Calculated properties

crystal & space group & system & theory & remark & ⁹¹Zr anisotropic hyperfine coupling constant b (A∥ = a + 2b) [MHz] \\
\hline
monoclinic ZrO2 & P21/c & Ga on Zr's site next to Ge on Zr's site, charge 0, spin 1/2, about C1 symmetry, nucleus: Zr with 7 O at 2.07 to 2.24 Å, 3.89 Å from the atom with the most spin & HSE & a lower, rearranged state exists; the isotropic part lacks core polarization & -1.18 \\